r2SCAN on r2SCAN+rVV10 geometries predicts that intact adsorbed RuCpEt(CO)2 on Ru(0001) slab with an ordered (2×2) overlayer of O adatoms in threefold hcp positions (¼ monolayer) (adsorbed at a surface density of 0.99 × 10¹⁴ per cm²) (remark: at best metastable, as a reacted form is lower) has a surface work function in the presence of the adsorbate of 4.06 eV.

r2SCAN on r2SCAN+rVV10 geometries gives reacted RuCp2 (split into C10H8Ru (on Ir) and 2 × H (on Ir)) on bare Ir(111) surface (adsorbed at a surface density of 0.98 × 10¹⁴ per cm²) (remark: other products may be lower) a surface work function in the presence of the adsorbate of 3.38 eV.

r2SCAN on r2SCAN+rVV10 geometries predicts that reacted Cl2 (split into 2 × Cl (on Rh)) on bare Rh(111) surface (adsorbed at a surface density of 1.01 × 10¹⁴ per cm²) (remark: other products may be lower) has a surface work function in the presence of the adsorbate of 5.13 eV.

r2SCAN on r2SCAN+rVV10 geometries gives intact adsorbed COS on bare NiAl(110) (coverage 1.08 per nm²) (remark: at best metastable, as a reacted form is lower) a surface work function in the presence of the adsorbate of 5.01 eV.